Simulation summary

DFT (r2SCAN) run on InGaZnO4 in P2/m, interstitial N, with its cations ordered, net spin 0 μB at charge +3 and 1 μB at charge +2 (remark: a lower electronic state was found; an unsure charge correction; from an extrapolated curve; such barriers missed their lab check, and real ones can be far lower) finished: classical capture barrier from the configuration-coordinate curves (electron capture at charge +3) = 0.05 eV
hybrid DFT (HSE06) run on low quartz (SiO2), Br dopant on an O site, net spin 0 μB at charge +1 and 1 μB at charge 0 (remark: one vibration describes it poorly; such barriers missed their lab check, and real ones can be far lower) finished: classical capture barrier from the configuration-coordinate curves (hole capture at charge 0) = 1.70 eV